First-principles data

- L-Mg$_{2}$NF, (110) surface, d$_{slab}$ = 7.4 Å: SevenNet-l3i5 (machine-learned potential) surface energy 1.90 J/m²
- francium silver copper sulfide (FrAg$_{2}$CuS$_{2}$) (No. 12): r²SCAN volume 31.0 Å³ per atom
- brownmillerite-type dicalcium aluminate, Na substitutional on Ca (NaCa), 1 out of 8: HSE (remark: doubtful: it includes the strain energy of another functional's geometry) substitution energy 5.15 eV
- ZrFe$_{4}$Al$_{8}$ intermetallic (No. 12), neutral vacant Al site (VAl) (12-fold site), 26-atom supercell, referenced to the pure elements: r²SCAN defect formation energy 2.57 eV
- palladium gold indium antimonide (PdAu$_{5}$InSb) (No. 38): r²SCAN volume 18.5 Å³ per atom
- Sc6O5 (C2/m): LDA (remark: doubtful: it includes the strain energy of another functional's geometry) energy of formation -3.11 eV per atom
- Mg6InAl (P4/mmm), Mn substituting for Mg (next to 4 In and 8 Mg), 1 in 24: HSE (remark: doubtful) net spin moment of the cell 3.905 μB
- calcium palladium platinum germanide (CaPdPtGe$_{2}$) (No. 119), Au substitutional on Pd (AuPd), 1 out of 5: GGA-PBEsol substitution energy 0.80 eV